First-principles data

β-Ga2O3 (C2/m), Zn on Ga's site next to interstitial Li, in its lowest form at each charge by r2SCAN (remark: the supercell may bias an open shell's anisotropy; not checked against measurements) => strain derivative of the defect formation energy, dE_f/dε, for biaxial tension in the (001) plane, q = +1, EF at the VBM -222 meV/%, linear coefficient of E_f(ε) for uniaxial stress in the [100] direction, ε > 0 in tension, charge state +1, εF at the VBM -126 meV/%
monoclinic HfO2 (P21/c), Mg on Hf's site next to Ti on Hf's site, in its lowest form at each charge by DD-r2SCAN (remark: the pair may not be bound; the supercell may bias an open shell's anisotropy; not checked against measurements) => strain derivative of the defect formation energy, dE_f/dε, for biaxial tension in the (001) plane, q = -3, EF at the VBM -49 meV/%, linear coefficient of E_f(ε) for uniaxial stress in the [100] direction, ε > 0 in tension, charge state -3, εF at the VBM -139 meV/%
rutile O2Sn (#136), In–Ga defect pair (InSn–GaSn), ground-state configuration in each charge state by r2SCAN (remark: the supercell may bias an open shell's anisotropy; not checked against measurements) => strain derivative of the defect formation energy, dE_f/dε, for biaxial tension in the (001) plane, q = -1, EF at the VBM -28 meV/%, linear coefficient of E_f(ε) for uniaxial stress in the [100] direction, ε > 0 in tension, charge state -1, εF at the VBM -6 meV/%
rhombohedral AlLaO3, Fe-for-Al substitution (FeAl), ground-state configuration in each charge state by HSE06 (remark: rough, as the host's stress is far from linear; the spin is unsure; the supercell may bias an open shell's anisotropy; not checked against measurements) => strain derivative of the defect formation energy, dE_f/dε, for biaxial tension in the (001) plane, q = +1, EF at the VBM -4 meV/%, minimum ∂E_form/∂ε over orientations, uniaxial tension along [100] with lateral relaxation, charge state +1, Fermi level at Ev -4 meV/%, formation energy change per unit tensile strain under [100] uniaxial stress, highest value over orientations, q = +1, EF at the valence band maximum 2 meV/%
alpha-Al2O3 (#167), Mg–La defect pair (MgAl–LaAl), ground-state configuration in each charge state by DD-r2SCAN (remark: the supercell may bias an open shell's anisotropy; not checked against measurements) => strain derivative of the formation energy in charge state 0 under tensile biaxial strain in the (001) plane -709 meV/%, rate of change of the formation energy with uniaxial-stress tensile strain along [100], q = 0, lowest value over orientations -301 meV/%, maximum ∂E_form/∂ε over orientations, uniaxial tension along [100] with lateral relaxation, charge state 0 -217 meV/%
alpha-quartz O2Si (#154), Mg–C defect pair (MgSi–CO), ground-state configuration in each charge state by HSE06 (remark: the spin is unsure; the supercell may bias an open shell's anisotropy; not checked against measurements) => strain derivative of the formation energy in charge state 0 under tensile biaxial strain in the (001) plane 102 meV/%, rate of change of the formation energy with uniaxial-stress tensile strain along [100], q = 0, lowest value over orientations -70 meV/%, maximum ∂E_form/∂ε over orientations, uniaxial tension along [100] with lateral relaxation, charge state 0 158 meV/%
HfO4Si (#141), vacancy–Si defect pair (VHf–SiHf), ground-state configuration in each charge state by r2SCAN (remark: the supercell may bias an open shell's anisotropy; not checked against measurements) => strain derivative of the defect formation energy, dE_f/dε, for biaxial tension in the (001) plane, q = -1, EF at the VBM 24 meV/%, minimum ∂E_form/∂ε over orientations, uniaxial tension along [100] with lateral relaxation, charge state -1, Fermi level at Ev -30 meV/%, formation energy change per unit tensile strain under [100] uniaxial stress, highest value over orientations, q = -1, EF at the valence band maximum 53 meV/%
monoclinic O2Zr, Ti–Si defect pair (TiZr–SiZr), ground-state configuration in each charge state by HSE06 (remark: the supercell may bias an open shell's anisotropy; not checked against measurements) => strain derivative of the defect formation energy, dE_f/dε, for biaxial tension in the (001) plane, q = -1, EF at the VBM 134 meV/%, linear coefficient of E_f(ε) for uniaxial stress in the [100] direction, ε > 0 in tension, charge state -1, εF at the VBM 8 meV/%
CaF2 (#225), Y–Na defect pair (YCa–NaCa), ground-state configuration in each charge state by DD-r2SCAN (remark: the supercell may bias an open shell's anisotropy; not checked against measurements) => lowest (most negative or least positive) strain derivative of the formation energy among defect orientations, (001) biaxial tension, charge state +1, Fermi level at the valence band maximum -61 meV/%, maximum dE_f/dε over defect orientations for biaxial tensile strain in the (001) plane, q = +1, EF at the VBM 12 meV/%, minimum ∂E_form/∂ε over orientations, uniaxial tension along [110] with lateral relaxation, charge state +1, Fermi level at Ev -24 meV/%, formation energy change per unit tensile strain under [110] uniaxial stress, highest value over orientations, q = +1, EF at the valence band maximum 3 meV/%